Simulation summary

α-cristobalite SiO2(101) surface with 4.9 single silanol groups per nm², band of the Si-O stretch of O bonded to Si and Zn (one mode per cell) at the reacting site after the step Zn-O-H* + Hf(NMe2)4 → Zn-O-Hf(NMe2)3* + HNMe2 (earlier: ZnMe2 binds at O-H and loses Me as CH4, then H2O replaces the grafted group's Me with OH, releasing CH4), 1.6 nm² cell by DFT (PBEsol) (remark: the product may have lower forms) -> ⟨d⟩ of the stretching bonds 1.587 Å